First-principles data

Experiment gives ZnSe (F-43m) a bulk modulus of 61.8 GPa. Calculations on ZnSe (R3m) with DFT-r2SCAN yield a bulk modulus B0 of 65 GPa.
With DFT-r2SCAN, we obtain for LaCF (C2/m) a La-5d N(EF) per eV per La atom of 0.40, a La-4f N(EF) per eV per La atom of 0.11, a C-2p N(EF) per eV per C atom of 0.23 and a F-2p N(EF) per eV per F atom of 0.018.